DFT (r2SCAN) predicts that LaPtSbO6 (space group No. 149) (+0.8% isotropic strain within the (0001) plane) has an out-of-plane strain ε⊥ for the (0001) orientation of -1.017 %. DFT (PBEsol) predicts that CdScSe2 (space group R-3m) has a density of states within about 0.2 eV of the Fermi energy of 0.617 states/eV per atom, a mean magnitude of the group velocity on the Fermi surface of 3.394 10⁵ m/s, a G_Hill of 29.68 GPa, a Hill Young's modulus EH of 75.79 GPa, a second-order elastic constant C11 of 101.1 GPa and a second-order elastic constant C12 of 32.04 GPa.